DFT results

crystal & symmetry & system & theory & result \\
\hline
MnSb2Tb & P4/nmm, tetragonal & - & r²SCAN & volume 24.7 Å³/atom \\
IrLaPdSb2 & P4/nmm, tetragonal & -4.5% uniaxial strain along [001], other dimensions held & vdW-DF-C09 & D(E) averaged from about 0.2 eV below to about 0.2 eV above EF 0.420 states/eV per atom \\